Simulation summary

With transition-state theory on r2SCAN+rVV10, we obtain for one Ne atom in amorphous MgAl₂O₄ network (at one cell's bottleneck, in a ring of 2 Al, 2 Mg and 4 O atoms, centred 1.86 Å from the nearest atom of the undisturbed glass, closest contact Ne to Al 2.13 Å) (remark: not checked against measurements; a learned potential made the glass; uncertain by an order of magnitude or more; a real film may be far more permeable) a log10 of that cell's dilute-gas permeability in mol/(m s Pa) at 25 °C of -53.2, a log10 of that cell's dilute-gas permeability in mol/(m s Pa) at 200 °C of -38.8 and a log10 of that cell's dilute-gas permeability in mol/(m s Pa) at 400 °C of -31.5.

Calculations on one CH4 molecule in amorphous GeSe2 (at one cell's bottleneck, centred 1.84 Å from the nearest atom of the undisturbed glass, closest contact H to Se 2.52 Å) with transition-state theory on r2SCAN+rVV10 (remark: not checked against measurements; a learned potential made the glass; the gas only turns or shifts at the saddle; the barrier is only a lower bound for its path; a lower path may be missing; uncertain by an order of magnitude or more; a real film may be far more permeable) yield a log10 of that cell's dilute-gas permeability in mol/(m s Pa) at 25 °C of -32.7, a log10 of that cell's dilute-gas permeability in mol/(m s Pa) at 200 °C of -26.0 and a log10 of that cell's dilute-gas permeability in mol/(m s Pa) at 400 °C of -22.6.

With transition-state theory on r2SCAN+rVV10, we obtain for one NO molecule in porous organosilicate glass (SiCOH) with a CH3:Si ratio of 2:3 (Si₂₇C₁₈O₄₅H₅₄ model) (closest guest–host pair O···H at 2.99 Å, in one cell's bottleneck centred 3.03 Å from the nearest atom of the glass without the guest) (remark: not checked against measurements; the glass is a bond-switching model; the search can miss sites where the gas takes an electron or reacts; a lower path may be missing; the top is approximate, as no saddle converged; uncertain by an order of magnitude or more; a real film may be far more permeable) a log10 of that cell's dilute-gas permeability in mol/(m s Pa) at 25 °C of -11.9, a log10 of that cell's dilute-gas permeability in mol/(m s Pa) at 200 °C of -12.3 and a log10 of that cell's dilute-gas permeability in mol/(m s Pa) at 400 °C of -12.4.

Calculations on one H2O molecule in amorphous GeS2 (at one cell's bottleneck, in a ring of 9 Ge and 9 S atoms, centred 2.72 Å from the nearest atom of the undisturbed glass, closest contact H to S 2.31 Å) with transition-state theory on r2SCAN+rVV10 (remark: not checked against measurements; a learned potential made the glass; may hold only below about 10^3 Pa; a lower path may be missing; uncertain by an order of magnitude or more; a real film may be far more permeable) yield a log10 of that cell's dilute-gas permeability in mol/(m s Pa) at 25 °C of -12.7.